Calculated properties

Tetrakis(dimethylamido)hafnium adsorbed on a full inhibitor layer of trimethoxy(phenyl)silane (bound by SiPh(OMe)3 + H* → SiC8H11O2* + CH4O; 2.1 per nm²), less one molecule per cell, on a-SiO₂ (4.1 OH/nm²) (1.45 nm² cell) was studied in transition-state theory on ωB97M-V//r²SCAN+rVV10 (remark: not checked against measurements; one patch of a glass that a learned potential made; the reference layer relaxed to a lower form; the slab has a lower form; with estimated vibrations), where its activation energy for molecular desorption from the Arrhenius equation at 250 °C equals 1.00 eV, its log10(k_des/s⁻¹) for molecular desorption at 150 °C equals 7.1, its log10(k_des/s⁻¹) for molecular desorption at 250 °C equals 9.4 and its log10(k_des/s⁻¹) for molecular desorption at 350 °C equals 11.0.
MoCl5 adsorbed on a full inhibitor layer of benzaldehyde (bound by benzaldehyde → C7H5O* + ½ H2; 2.0 per nm²) on bare W(110) surface (1.48 nm² cell) was studied in transition-state theory on rev-vdW-DF2//r²SCAN+rVV10 (remark: not checked against measurements; with estimated vibrations), where its activation energy for molecular desorption from the Arrhenius equation at 400 °C equals 1.71 eV, its log10(k_des/s⁻¹) for molecular desorption at 250 °C equals 2.1, its log10(k_des/s⁻¹) for molecular desorption at 400 °C equals 5.8 and its log10(k_des/s⁻¹) for molecular desorption at 550 °C equals 8.2.